Relaxed structures from a DFT study of interstitial H in amorphous Ga-Sn-Zn oxide (Ga:Sn:Zn = 1:2:4)

They can include metastable forms and reference structures, such as a clean host or a free molecule. Learned potentials proposed many of the starting structures, and made any amorphous part.

A periodic cell (Ga10HO95Sn20Zn40, charge +1), relaxed in r2SCAN:
166
Lattice="12.7073 0 0 0 12.7073 0 0 0 12.7073" pbc="T T T"
O 3.021 4.012 0.019
O 9.401 3.524 0.05
O 7.456 1.435 0.268
O 2.881 12.237 0.313
O 10.713 6.032 0.408
Sn 1.171 3.334 0.528
O 9.514 11.504 0.455
O 5.947 4.083 0.61
Ga 3.162 8.61 0.624
O 9.929 8.858 0.65
Zn 4.43 2.823 0.696
Sn 8.817 6.516 0.699
Sn 8.178 9.949 0.842
O 7.307 7.927 0.943
Zn 0.469 8.032 0.89
O 6.515 11.009 1.135
Zn 10.598 2.313 1.221
Sn 7.789 3.174 1.288
O 1.686 9.63 1.334
Ga 11.139 11.68 1.399
O 0.94 5.123 1.469
O 4.89 1.026 1.577
O 12.409 2.59 1.728
O 3.472 7.231 1.826
O 2.425 2.272 1.889
O 8.186 5.045 1.905
Zn 11.842 5.606 1.968
Sn 3.049 0.293 2.187
O 10.906 0.462 2.407
O 12.185 7.539 2.389
Zn 5.589 4.659 2.54
O 11.861 10.392 2.504
Zn 5.202 10.643 2.47
O 9.326 2.679 2.663
Zn 2.164 5.973 2.713
Sn 10.573 8.74 2.711
O 1.045 12.546 2.702
O 9.269 7.138 2.751
O 8.733 9.849 2.837
O 6.523 2.946 2.886
Ga 1.175 10.631 2.889
O 3.323 11.131 2.947
Zn 7.461 7.848 2.974
Ga 12.588 1.285 3.071
O 3.687 4.656 3.199
Zn 4.687 7.383 3.235
O 7.867 0.258 3.272
Sn 5.938 1.098 3.384
O 5.936 9.026 3.443
Zn 9.368 5.188 3.534
O 6.256 6.229 3.469
Sn 2.787 3.038 3.805
O 11.331 5.137 3.828
Sn 9.513 1.102 3.92
O 3.74 1.258 3.914
Zn 7.79 11.156 3.976
O 5.694 11.88 3.984
O 0.891 2.501 4.249
O 1.445 6.589 4.38
O 1.255 9.86 4.534
O 11.367 1.535 4.642
Zn 12.259 6.948 4.632
O 11.006 8.515 4.663
Zn 11.844 3.535 4.76
Zn 2.269 8.204 4.911
Zn 4.033 11.764 4.967
O 4.186 7.737 5.087
O 8.414 4.908 5.185
Ga 6.799 5.706 5.187
O 5.857 1.801 5.294
O 9.792 11.803 5.34
Sn 5.882 9.066 5.46
Zn 10.957 10.098 5.623
O 2.308 12.358 5.573
O 8.832 1.843 5.657
O 7.572 10.185 5.654
Zn 1.634 1.414 5.862
O 2.828 3.072 5.903
O 6.916 7.425 5.984
O 5.427 4.883 6.056
O 4.577 10.299 6.246
Zn 11.284 0.301 6.318
Zn 4.714 3.098 6.314
Zn 4.105 6.236 6.318
Sn 1.49 10.744 6.39
Zn 9.133 3.719 6.495
O 11.088 3.924 6.583
O 12.263 11.183 6.713
Sn 7.148 1.596 6.756
O 12.395 6.936 6.819
O 2.168 8.898 6.819
O 0.134 1.32 7.096
Sn 8.645 11.195 7.065
O 7.103 12.489 7.443
Ga 11.524 5.468 7.548
Zn 2.082 3.901 7.628
O 2.709 5.715 7.566
Zn 1.422 7.237 7.583
O 10.167 9.809 7.575
Zn 3.937 9.118 7.785
O 5.661 2.416 7.886
Zn 6.732 7.021 7.869
Zn 11.936 2.715 8.04
O 8.262 2.75 8.028
O 4.823 7.357 7.994
O 10.111 12.498 7.976
O 10.08 6.468 8.082
Zn 11.131 8.105 8.11
O 2.003 11.483 8.157
Zn 1.388 0.716 8.54
O 0.159 4.442 8.458
O 7.473 5.308 8.549
O 7.688 10.451 8.686
O 2.276 2.434 8.827
Sn 11.492 11.07 8.792
Ga 6.544 3.748 8.85
Zn 9.276 1.286 9.04
O 12.474 9.266 9.03
Zn 6.112 11.519 9.04
O 4.561 10.322 9.186
O 4.822 4.522 9.331
O 2.478 7.829 9.28
Sn 3.82 6.264 9.389
O 7.57 7.798 9.38
O 10.832 2.327 9.52
Ga 2.946 10.924 9.64
O 12.646 12.449 9.733
Sn 8.835 6.223 9.758
Sn 8.617 9.378 10.037
Zn 3.514 3.244 10.076
Ga 0.61 4.948 10.199
O 12.701 6.667 10.153
O 10.185 10.673 10.347
H 1.497 12.415 10.338
O 2.478 12.638 10.295
O 8.164 0.647 10.448
O 2.434 5.065 10.376
O 10.343 5.077 10.37
O 9.895 7.872 10.495
Sn 1.005 8.396 10.522
O 6.791 3.259 10.638
O 5.603 12.303 10.806
O 1.961 10.112 10.969
Sn 6.443 1.376 11.23
Sn 10.631 3.333 11.218
O 4.816 6.493 11.294
Zn 12.351 0.557 11.478
O 4.371 1.984 11.458
Zn 11.267 6.854 11.481
O 12.58 3.966 11.611
Zn 6.151 4.952 11.558
O 7.832 6.082 11.64
O 7.416 9.689 11.616
Ga 2.923 0.892 11.797
O 1.266 1.66 12.03
Zn 6.045 7.933 12.041
O 12.326 8.627 11.972
Zn 10.989 9.993 11.973
Zn 9.069 0.379 12.139
O 10.777 1.434 12.117
Zn 5.609 10.901 12.104
Zn 3.064 5.847 12.281
O 2.025 7.523 12.272
O 4.66 9.271 12.599
Zn 1.391 11.005 12.611
O 12.254 11.589 12.617

A periodic cell (Ga10HO95Sn20Zn40, charge +1), relaxed in HSE06:
166
Lattice="12.7073 0 0 0 12.7073 0 0 0 12.7073" pbc="T T T"
O 9.389 3.514 0.036
O 3.006 4.005 0.034
O 7.439 1.452 0.258
O 2.861 12.259 0.326
O 10.695 6.05 0.41
Sn 1.17 3.327 0.537
O 9.503 11.527 0.466
O 5.953 4.078 0.617
Ga 3.17 8.6 0.627
Zn 4.431 2.819 0.689
Sn 8.805 6.491 0.697
O 9.956 8.906 0.656
Sn 8.2 9.956 0.839
O 7.339 7.928 0.925
Zn 0.477 8.065 0.889
O 6.529 10.985 1.13
Zn 10.603 2.31 1.209
Sn 7.785 3.174 1.282
O 1.702 9.64 1.341
Ga 11.13 11.679 1.402
O 0.938 5.1 1.484
O 4.886 1.024 1.599
O 12.412 2.576 1.722
O 3.472 7.247 1.849
O 2.415 2.256 1.893
O 8.19 5.035 1.903
Zn 11.847 5.62 1.962
Sn 3.053 0.291 2.196
O 10.907 0.459 2.413
O 12.181 7.549 2.371
O 11.863 10.393 2.499
Zn 5.234 10.663 2.494
O 9.319 2.667 2.633
Zn 5.594 4.644 2.561
Zn 2.171 5.965 2.718
O 9.273 7.146 2.727
Sn 10.579 8.741 2.695
O 1.053 12.546 2.719
O 8.745 9.842 2.83
O 6.53 2.925 2.872
Ga 1.167 10.637 2.893
O 3.341 11.145 2.945
Zn 7.466 7.86 2.953
Ga 12.587 1.28 3.067
O 3.68 4.624 3.198
Zn 4.698 7.389 3.249
O 7.879 0.257 3.296
Sn 5.946 1.09 3.384
Zn 9.368 5.229 3.546
O 6.265 6.23 3.468
O 5.948 9.027 3.454
Sn 2.778 3.018 3.799
O 11.329 5.139 3.822
Sn 9.511 1.132 3.902
O 3.735 1.259 3.914
Zn 7.863 11.156 4.011
O 5.703 11.894 3.997
O 0.888 2.497 4.243
O 1.445 6.616 4.373
O 1.269 9.884 4.54
O 11.356 1.532 4.632
Zn 12.259 6.953 4.624
O 11.007 8.52 4.638
Zn 11.849 3.538 4.757
Zn 2.281 8.223 4.91
Zn 4.037 11.757 4.972
O 4.196 7.747 5.096
O 8.413 4.926 5.189
Ga 6.801 5.723 5.189
O 5.875 1.803 5.279
O 9.772 11.776 5.36
Sn 5.898 9.068 5.458
O 8.825 1.846 5.638
Zn 10.939 10.083 5.632
O 2.317 12.351 5.603
O 7.576 10.18 5.678
Zn 1.633 1.411 5.86
O 2.829 3.07 5.885
O 5.43 4.891 6.039
O 6.901 7.43 6.001
O 4.6 10.285 6.244
Zn 11.277 0.286 6.315
Zn 4.724 3.101 6.287
Zn 4.114 6.243 6.327
Sn 1.482 10.749 6.398
Zn 9.138 3.717 6.48
O 11.093 3.932 6.581
Sn 7.151 1.591 6.743
O 12.261 11.168 6.721
O 12.388 6.936 6.831
O 2.166 8.915 6.824
O 0.124 1.319 7.091
Sn 8.649 11.19 7.082
O 7.126 12.496 7.44
Zn 2.083 3.902 7.616
Ga 11.525 5.468 7.551
O 2.705 5.72 7.563
Zn 1.422 7.246 7.582
O 10.166 9.806 7.583
Zn 3.945 9.121 7.78
O 5.669 2.414 7.858
Zn 6.72 7.019 7.891
O 8.252 2.748 8.003
Zn 11.934 2.719 8.042
O 4.813 7.353 8.015
O 10.113 12.484 7.982
O 10.083 6.453 8.101
Zn 11.127 8.099 8.126
O 1.987 11.48 8.162
Zn 1.37 0.706 8.539
O 0.153 4.444 8.465
O 7.463 5.309 8.585
O 7.701 10.462 8.702
O 2.271 2.424 8.805
Ga 6.531 3.745 8.836
Sn 11.49 11.06 8.79
Zn 9.272 1.291 9.035
O 12.473 9.267 9.043
Zn 6.107 11.518 9.038
O 4.542 10.342 9.176
O 4.798 4.514 9.284
O 2.468 7.808 9.291
Sn 3.806 6.249 9.382
O 7.585 7.805 9.381
O 10.812 2.355 9.52
Ga 2.928 10.925 9.64
O 12.632 12.435 9.734
Sn 8.834 6.228 9.763
Zn 3.522 3.221 10.045
Sn 8.62 9.379 10.042
Ga 0.608 4.945 10.203
O 0.002 6.662 10.171
O 10.19 10.656 10.337
H 1.478 12.411 10.335
O 2.456 12.629 10.31
O 2.432 5.052 10.371
O 10.321 5.084 10.395
O 8.159 0.673 10.452
O 9.887 7.875 10.489
Sn 1.008 8.388 10.524
O 6.742 3.246 10.621
O 5.622 12.305 10.813
O 1.957 10.1 10.966
Sn 6.437 1.375 11.228
Sn 10.632 3.343 11.219
O 4.812 6.469 11.276
Zn 12.342 0.554 11.482
O 4.36 1.969 11.457
Zn 11.258 6.863 11.479
O 12.574 3.963 11.613
Zn 6.158 4.942 11.562
O 7.83 6.083 11.642
O 7.442 9.692 11.621
Ga 2.902 0.896 11.801
O 1.255 1.674 12.027
Zn 6.045 7.923 12.039
O 12.337 8.625 11.963
Zn 11.009 10.001 11.964
Zn 9.061 0.396 12.14
O 10.773 1.448 12.104
Zn 5.63 10.886 12.103
Zn 3.059 5.834 12.259
O 2.033 7.523 12.277
O 4.662 9.254 12.585
Zn 1.397 11.001 12.61
O 12.252 11.59 12.626

A periodic cell (Ga10HO95Sn20Zn40, charge +1), relaxed in r2SCAN:
166
Lattice="12.7073 0 0 0 12.7073 0 0 0 12.7073" pbc="T T T"
O 9.412 3.519 0.091
O 2.871 12.285 0.23
O 7.498 1.413 0.288
O 10.711 6.038 0.424
Sn 1.122 3.3 0.503
O 9.524 11.501 0.474
Zn 4.44 2.76 0.648
O 5.914 4.049 0.625
Ga 3.144 8.727 0.603
Sn 8.803 6.47 0.713
O 9.957 8.878 0.667
Zn 0.46 8.089 0.875
Sn 8.194 9.937 0.86
O 7.327 7.911 0.956
Zn 10.6 2.272 1.236
O 6.539 10.998 1.168
Sn 7.796 3.137 1.32
O 1.679 9.683 1.327
Ga 11.15 11.67 1.421
O 0.964 5.061 1.495
O 4.935 0.965 1.558
O 12.427 2.519 1.72
O 3.49 7.196 1.726
O 2.544 2.348 1.752
O 8.159 5.014 1.931
Zn 11.86 5.608 1.966
Sn 3.067 0.298 2.11
O 10.908 0.439 2.447
O 12.213 7.533 2.371
O 11.879 10.387 2.525
Zn 5.222 10.647 2.5
Zn 5.615 4.637 2.564
O 9.332 2.642 2.684
Sn 10.591 8.719 2.703
O 1.069 12.57 2.674
Zn 2.136 5.96 2.756
O 9.277 7.115 2.751
O 6.518 2.917 2.914
O 8.73 9.807 2.86
Ga 1.205 10.663 2.896
O 3.327 11.148 2.904
Zn 7.471 7.86 2.988
Ga 12.581 1.262 3.119
O 3.679 4.654 3.137
Zn 4.676 7.347 3.209
O 7.843 0.241 3.28
Sn 5.919 1.072 3.397
O 5.904 8.999 3.446
Zn 9.377 5.186 3.547
O 6.258 6.222 3.485
Sn 2.763 3.037 3.767
O 11.343 5.125 3.829
O 3.713 1.264 3.85
Sn 9.497 1.061 3.952
Zn 7.836 11.141 4.001
O 5.669 11.873 4.031
O 0.887 2.494 4.229
O 1.429 6.597 4.387
O 1.3 9.884 4.534
O 11.346 1.525 4.678
Zn 12.241 6.921 4.669
O 11.007 8.496 4.657
Zn 11.858 3.523 4.775
Zn 2.266 8.202 4.933
Zn 4.011 11.756 4.99
O 4.17 7.689 5.064
O 8.418 4.918 5.192
Ga 6.806 5.723 5.21
O 5.783 1.788 5.325
O 9.721 11.785 5.285
Sn 5.834 9.054 5.467
Zn 10.924 10.098 5.59
O 8.753 1.825 5.657
O 7.53 10.166 5.661
O 2.337 12.375 5.663
O 2.837 3.147 5.829
O 6.878 7.429 6.027
Zn 1.764 1.461 6.077
O 5.451 4.891 6.1
Zn 11.324 0.3 6.331
Zn 4.696 3.136 6.304
O 4.511 10.251 6.261
Zn 4.116 6.245 6.367
Sn 1.478 10.735 6.407
Zn 9.118 3.676 6.463
O 11.068 3.901 6.59
O 12.227 11.17 6.654
Sn 7.076 1.561 6.773
O 12.379 6.889 6.821
O 2.133 8.86 6.823
O 0.145 1.288 7.138
Sn 8.606 11.18 7.06
O 7.045 12.462 7.456
Zn 2.006 3.952 7.624
Ga 11.489 5.438 7.569
O 2.699 5.71 7.58
Zn 1.398 7.22 7.609
O 10.143 9.802 7.551
Zn 6.695 7.027 7.917
Zn 3.865 9.076 7.873
O 10.061 12.491 7.917
O 5.571 2.412 7.972
O 8.184 2.737 8.006
Zn 11.942 2.67 8.052
O 10.075 6.471 8.11
O 4.787 7.306 8.068
Zn 11.121 8.099 8.089
O 1.807 11.337 8.236
O 2.376 2.318 8.48
O 0.129 4.423 8.487
O 7.51 5.321 8.543
Zn 1.346 0.595 8.733
O 7.661 10.427 8.681
Sn 11.47 11.059 8.761
Ga 6.634 3.747 8.861
Zn 9.282 1.256 9.02
O 12.436 9.249 9.024
Zn 6.056 11.464 9.048
O 4.499 10.32 9.2
O 2.464 7.78 9.307
O 4.897 4.494 9.401
O 7.529 7.792 9.438
O 10.748 2.403 9.487
Zn 3.938 2.757 9.456
Sn 3.777 6.176 9.459
Ga 2.924 11.064 9.679
O 12.472 12.506 9.684
Sn 8.83 6.233 9.788
O 2.851 0.136 10.015
Sn 8.599 9.38 10.046
Ga 0.595 4.966 10.223
O 0 6.683 10.184
O 2.412 4.923 10.325
O 10.158 10.671 10.33
O 10.336 5.1 10.416
O 8.216 0.645 10.46
O 9.866 7.876 10.533
Sn 1.007 8.439 10.516
O 6.885 3.235 10.644
O 5.694 12.277 10.834
O 1.973 10.153 10.986
Sn 10.603 3.334 11.227
Sn 6.495 1.356 11.252
Zn 12.404 0.547 11.444
O 4.441 2.019 11.419
O 4.808 6.47 11.359
Zn 6.136 4.891 11.545
Zn 11.266 6.884 11.5
Ga 2.951 0.875 11.623
O 12.555 3.973 11.632
H 2.878 4.247 11.564
O 7.42 9.674 11.642
O 7.803 6.058 11.661
O 1.312 1.705 11.932
Zn 6.091 7.927 12.026
O 12.318 8.667 11.956
Zn 10.978 10.029 11.962
Zn 9.13 0.362 12.129
O 10.82 1.446 12.107
Zn 5.633 10.905 12.135
O 2.02 7.59 12.286
O 2.991 4.149 12.58
O 4.696 9.271 12.619
Zn 1.37 11.069 12.573
O 12.238 11.615 12.624
Zn 3.286 6.098 12.657

A periodic cell (Ga10HO95Sn20Zn40, charge +1), relaxed in HSE06:
166
Lattice="12.7073 0 0 0 12.7073 0 0 0 12.7073" pbc="T T T"
O 9.387 3.512 0.078
O 2.848 12.306 0.243
O 7.473 1.433 0.28
O 10.691 6.051 0.423
Sn 1.12 3.291 0.501
O 9.518 11.522 0.484
O 5.906 4.036 0.643
Ga 3.154 8.714 0.602
Zn 4.432 2.745 0.653
Sn 8.791 6.44 0.709
O 9.986 8.927 0.669
O 7.359 7.91 0.931
Zn 0.467 8.125 0.869
Sn 8.217 9.942 0.851
Zn 10.591 2.267 1.226
O 6.555 10.972 1.16
Sn 7.787 3.136 1.325
O 1.704 9.688 1.341
Ga 11.141 11.671 1.437
O 0.96 5.038 1.496
O 4.939 0.946 1.579
O 2.556 2.337 1.733
O 12.425 2.476 1.665
O 3.499 7.188 1.722
O 8.164 5.004 1.932
Zn 11.866 5.62 1.957
Sn 3.073 0.3 2.12
O 12.205 7.544 2.345
O 10.911 0.436 2.465
O 11.887 10.39 2.527
Zn 5.253 10.667 2.516
Zn 5.594 4.611 2.596
O 9.321 2.624 2.663
O 9.278 7.124 2.724
Sn 10.596 8.72 2.684
O 1.082 12.585 2.703
Zn 2.138 5.936 2.764
O 8.746 9.802 2.844
O 6.519 2.898 2.909
Ga 1.209 10.681 2.901
O 3.34 11.16 2.903
Zn 7.472 7.865 2.956
Ga 12.585 1.28 3.119
O 3.656 4.612 3.153
Zn 4.683 7.349 3.211
O 7.854 0.243 3.306
Sn 5.927 1.061 3.399
O 5.916 8.996 3.446
O 6.261 6.218 3.477
Zn 9.377 5.227 3.558
O 3.706 1.263 3.847
Sn 2.731 3.004 3.778
O 11.336 5.146 3.822
Sn 9.504 1.079 3.949
Zn 7.919 11.139 4.025
O 5.677 11.881 4.039
O 0.839 2.596 4.144
O 1.429 6.646 4.366
O 1.326 9.933 4.549
O 11.01 8.51 4.631
O 11.344 1.522 4.682
Zn 12.237 6.928 4.654
Zn 11.88 3.549 4.778
Zn 2.279 8.235 4.932
Zn 4.026 11.739 4.998
O 4.18 7.7 5.061
O 8.418 4.937 5.196
Ga 6.813 5.744 5.205
O 5.8 1.782 5.315
O 9.701 11.768 5.287
Sn 5.858 9.053 5.455
O 8.749 1.832 5.645
Zn 10.919 10.109 5.575
O 7.538 10.162 5.673
O 2.851 3.152 5.814
O 2.4 12.376 5.758
O 6.869 7.435 6.039
O 5.464 4.909 6.087
Zn 11.367 0.306 6.331
Zn 4.725 3.157 6.262
O 4.546 10.228 6.261
Zn 1.99 1.442 6.392
Zn 4.126 6.256 6.369
Sn 1.478 10.75 6.427
Zn 9.118 3.676 6.45
O 11.069 3.912 6.59
O 12.231 11.166 6.655
Sn 7.083 1.553 6.76
O 12.374 6.886 6.827
O 2.136 8.883 6.826
Sn 8.615 11.178 7.063
O 0.163 1.289 7.173
O 10.148 9.803 7.54
O 7.073 12.467 7.45
Zn 1.992 3.976 7.635
Ga 11.488 5.44 7.574
O 2.691 5.724 7.563
Zn 1.398 7.237 7.603
O 5.574 2.392 7.944
Zn 6.68 7.018 7.934
Zn 3.883 9.078 7.866
O 10.067 12.479 7.911
O 8.164 2.74 7.984
Zn 11.923 2.675 8.049
O 10.077 6.463 8.13
O 4.775 7.301 8.086
Zn 11.117 8.096 8.072
O 1.759 11.314 8.27
O 2.411 2.259 8.357
O 0.125 4.421 8.494
O 7.498 5.322 8.578
O 7.679 10.434 8.687
Zn 1.265 0.546 8.798
Ga 6.615 3.744 8.843
Sn 11.454 11.039 8.755
Zn 9.28 1.25 9.02
O 12.428 9.242 9.029
Zn 6.063 11.463 9.047
O 4.482 10.347 9.184
O 4.852 4.473 9.302
O 2.45 7.756 9.318
Zn 3.963 2.7 9.392
Sn 3.758 6.152 9.444
O 7.535 7.795 9.44
O 10.723 2.425 9.489
Ga 2.911 11.067 9.684
O 12.41 12.476 9.721
Sn 8.825 6.236 9.795
O 2.816 0.14 10.024
Sn 8.595 9.376 10.049
Ga 0.579 4.966 10.234
O 0.001 6.682 10.21
O 2.395 4.889 10.284
O 10.154 10.647 10.314
O 10.311 5.101 10.433
O 8.197 0.669 10.462
O 9.839 7.872 10.546
Sn 1.007 8.436 10.514
O 6.818 3.228 10.625
O 5.699 12.28 10.837
O 1.972 10.143 10.986
Sn 10.593 3.342 11.229
Sn 6.481 1.356 11.252
O 4.798 6.432 11.334
O 4.429 2.001 11.415
Zn 12.382 0.548 11.479
H 2.856 4.233 11.549
Zn 11.254 6.906 11.505
Ga 2.933 0.879 11.631
O 12.54 3.967 11.633
Zn 6.14 4.877 11.567
O 7.439 9.684 11.641
O 7.795 6.052 11.664
O 1.302 1.719 11.911
O 12.328 8.679 11.945
Zn 6.092 7.913 12.018
Zn 10.994 10.052 11.954
Zn 9.105 0.377 12.133
O 10.792 1.457 12.095
Zn 5.657 10.889 12.13
O 2.024 7.596 12.286
O 2.964 4.149 12.556
Zn 3.282 6.093 12.648
O 4.697 9.251 12.597
Zn 1.374 11.057 12.579
O 12.24 11.618 12.648

A periodic cell (Ga10HO95Sn20Zn40, charge -1), relaxed in r2SCAN:
166
Lattice="12.7073 0 0 0 12.7073 0 0 0 12.7073" pbc="T T T"
O 9.448 3.505 0.052
O 3.046 3.976 0.082
O 7.494 1.446 0.255
O 2.964 12.197 0.253
O 10.707 6.037 0.373
O 9.532 11.502 0.399
Sn 1.203 3.279 0.562
O 5.961 4.061 0.615
Sn 8.823 6.554 0.65
Ga 3.177 8.613 0.594
O 9.881 8.822 0.597
Zn 4.454 2.765 0.697
Sn 8.17 9.958 0.806
O 7.272 7.928 0.891
Zn 0.489 7.985 0.855
O 6.524 11.025 1.107
Zn 10.664 2.328 1.234
Sn 7.816 3.183 1.281
O 1.7 9.599 1.342
O 0.916 5.147 1.366
Ga 11.127 11.678 1.383
O 4.923 1.001 1.582
O 3.611 7.112 1.592
O 12.47 2.515 1.803
O 8.203 5.067 1.856
Zn 11.824 5.635 1.942
O 2.391 2.18 1.958
Sn 3.083 0.226 2.153
O 12.134 7.576 2.331
O 10.946 0.414 2.465
O 11.818 10.369 2.487
Zn 5.265 10.606 2.465
O 1.055 12.403 2.525
O 9.368 2.691 2.643
Zn 5.483 4.54 2.553
O 9.182 7.181 2.723
Sn 10.515 8.741 2.681
O 8.788 9.953 2.768
O 6.565 2.924 2.881
Zn 7.318 7.696 2.881
Ga 1.058 10.548 2.853
O 3.431 11.098 2.944
Ga 12.656 1.172 3.107
Zn 1.825 5.525 3.068
Zn 4.537 7.2 3.2
O 7.915 0.308 3.276
O 3.673 4.527 3.286
Sn 5.96 1.081 3.39
O 5.914 8.947 3.395
Zn 9.313 5.222 3.515
O 6.19 6.127 3.465
O 11.232 5.28 3.793
Sn 9.575 1.139 3.928
O 3.782 1.171 3.921
Sn 2.691 2.907 3.91
Zn 7.849 11.189 3.965
O 5.795 11.847 3.994
O 1.035 3.935 4.113
H 1.173 1.42 4.298
O 1.373 6.795 4.372
O 1.238 9.896 4.533
O 11.459 1.66 4.617
Zn 12.193 7.006 4.644
O 10.938 8.544 4.638
Zn 11.95 3.718 4.733
Zn 2.348 8.294 4.869
Zn 4.11 11.657 4.929
O 4.201 7.661 5.046
O 8.378 4.861 5.164
Ga 6.753 5.633 5.183
O 5.909 1.829 5.287
O 9.792 11.852 5.29
Sn 5.937 8.998 5.401
O 7.634 10.129 5.61
Zn 10.925 10.142 5.565
O 8.895 1.844 5.673
O 2.484 12.215 5.729
O 2.824 2.858 6.02
O 6.91 7.352 5.978
Zn 1.742 1.205 6.058
O 5.397 4.845 6.106
O 4.651 10.198 6.233
Zn 11.308 0.355 6.317
Zn 4.713 3.045 6.328
Zn 4.087 6.224 6.358
Sn 1.454 10.694 6.437
Zn 9.181 3.724 6.48
O 11.117 3.953 6.569
O 12.224 11.195 6.64
Sn 7.188 1.607 6.756
O 12.364 6.961 6.83
O 2.195 8.864 6.796
Sn 8.629 11.196 7.039
O 0.171 1.274 7.152
O 7.074 12.475 7.372
O 10.151 9.82 7.541
Zn 2.073 3.871 7.633
Ga 11.518 5.479 7.569
O 2.685 5.687 7.577
Zn 1.418 7.215 7.556
Zn 3.935 9.108 7.815
O 5.686 2.388 7.901
Zn 6.693 6.995 7.871
O 10.078 12.503 7.923
Zn 12.028 2.729 8.037
O 8.285 2.769 8.012
O 4.794 7.323 8.026
O 10.049 6.466 8.065
Zn 11.097 8.113 8.091
O 1.721 11.345 8.265
O 0.146 4.486 8.48
O 7.452 5.301 8.546
O 7.661 10.457 8.659
Sn 11.489 11.079 8.758
Zn 1.331 0.69 8.866
Ga 6.506 3.758 8.857
Zn 9.329 1.307 9.003
O 2.125 2.528 8.964
O 12.43 9.255 9.018
Zn 6.055 11.504 9
O 4.484 10.367 9.156
O 4.783 4.501 9.34
O 2.46 7.822 9.266
O 7.563 7.794 9.35
O 10.849 2.378 9.481
Sn 3.788 6.253 9.46
Sn 8.826 6.211 9.747
Ga 2.88 11.042 9.663
O 12.452 12.521 9.719
Sn 8.597 9.378 10.009
O 2.831 0.096 10.056
Zn 3.463 3.255 10.163
Ga 0.637 4.948 10.227
O 0.005 6.668 10.158
O 10.161 10.659 10.307
O 8.228 0.725 10.436
O 10.343 5.075 10.362
O 2.441 5.084 10.472
O 9.875 7.866 10.473
Sn 1.002 8.421 10.51
O 6.816 3.293 10.636
O 5.72 12.309 10.789
O 1.946 10.139 10.981
Sn 6.479 1.403 11.214
Sn 10.663 3.326 11.207
O 4.828 6.495 11.313
Zn 12.437 0.521 11.496
O 4.43 1.998 11.495
Zn 11.268 6.867 11.452
O 12.604 3.924 11.615
Zn 6.141 4.958 11.58
O 7.843 6.062 11.617
O 7.407 9.688 11.588
Ga 2.976 0.813 11.67
Zn 10.985 10.005 11.933
O 1.332 1.613 12.045
Zn 5.996 7.96 12.028
O 12.308 8.634 11.955
Zn 9.122 0.413 12.115
O 10.85 1.435 12.133
Zn 5.578 10.946 12.092
O 2.012 7.55 12.245
O 4.641 9.323 12.542
Zn 3.084 5.875 12.589
Zn 1.416 11.023 12.619
O 12.26 11.56 12.623
